Computed values

compound  case  method  remark  net growth per cycle of iridium at a deposition temperature of 100 °C [atoms/nm²]
thermal ALD of Ir on Ir(100) from Ir(acac)(CO)2, then H2O  doses: 10 Pa for 2 s then 100 Pa for 10 s, with 5 s purges, acac: acetylacetonate  a mean-field microkinetic model on RPBE//rev-vdW-DF2 (worse than guessing on published processes)  this model missed its lab check; the model has no sink for the precursor's carbon, so any that stays limits growth; no growth of Ir, with solid C favoured; that may be false, as this functional puts deposition too far uphill; not yet steady  0.013